r2SCAN predicts that rhombohedral Ga₄Al₃As₃Sb₄ (R3m) has a density ρ of 4.813 g/cc, a mean NN distance of 2.534 Å, a cell parameter a of 4.212 Å, a c lattice constant of 72.19 Å and an average As-site bond length (4 nearest neighbors) of 2.524 Å. r2SCAN predicts that orthorhombic Au₄CuSn (Cmmm) (remark: doubtful) has a resistivity ρ at 300 K of 13.6 μΩ cm. r2SCAN+rVV10 gives monoclinic Pt₂Si₂S₃O₃ (Cm) an average distance d_avg from S to the 2 nearest atoms of 2.174 Å and an average distance d_avg from O to the 2 nearest atoms of 1.825 Å. PBEsol gives tetragonal TmBi₂O₄Br (P4/mmm) (biaxially strained by -0.75% in the (001) plane) a magnetization M of 0.25 μB per atom. optPBE-vdW gives tetragonal LaFe₂Ga₂ (I4/mmm) a V/N of 18.3 Å3/atom. HSE06 predicts that tetragonal PbCdSe₂ (P4/nmm) has a me* of 0.30 m_0. r2SCAN predicts that trigonal HfTaN (P3m1) has a density ρ of 14.49 g/cc, a mean NN distance of 2.213 Å, a cell parameter a of 3.139 Å, a c lattice constant of 5.014 Å and an average Ta-site bond length (3 nearest neighbors) of 2.202 Å. rVV10 gives trigonal Zr₂SnSe₃Te₃ (P3m1) an elastic stiffness c44 of 5.48 GPa and a Hill-averaged Poisson ratio of 0.306.